{"formula": "a-SiO2 with 4.1 F/nm²", "case": "ligand transfer F* + B(CH3)3 → CH3* + BF(CH3)2, which hands CH3 to a top Si atom (originally bonded to 3 O and 1 F), lateral cell area of 1.45 nm²", "xc": "r²SCAN+rVV10", "remark": "one patch of a glass that a learned potential made; the surface is metastable, as it has a lower form", "d(C–Si) of the new bond in the product [Å]": 1.83}